crystal; functional; result
CCHCCHCHO* → CCHCCHCO* + H* on Ru(0001); rev-vdW-DF2; "stretched C-H bond length in the TS geometry (bond breaking) 1.53 Å; ν‡ (magnitude of the imaginary frequency, fixed slab) 695 cm-1; net atomic Bader charges summed over the adsorbate in the transition state -1.38 e; E_ZPE(TS) − E_ZPE(IS) -0.16 eV"
conversion of surface-bound cyclo[CH(O)CHCHCHCHCH] to cyclo[CCHCH(O)CHCHCH] by O adatoms, with OH* as co-product, on Rh(211); rev-vdW-DF2; "stretched C-H bond length in the TS geometry (bond breaking) 1.42 Å; d(H–O) at the transition state for the incipient bond 1.21 Å; ν‡ (magnitude of the imaginary frequency, fixed slab) 1361 cm-1; net atomic Bader charges summed over the adsorbate in the transition state -1.19 e; E_ZPE(TS) − E_ZPE(IS) -0.17 eV"
cyclo[CH(CH2CH3)CH2CH2CH2CH2]* → cyclo[C(CH2CH3)CH2CH2CH2CH2]* + H* on Mo(110); rev-vdW-DF2; "stretched C-H bond length in the TS geometry (bond breaking) 1.56 Å; ν‡ (magnitude of the imaginary frequency, fixed slab) 862 cm-1; net atomic Bader charges summed over the adsorbate in the transition state -0.41 e; E_ZPE(TS) − E_ZPE(IS) -0.20 eV"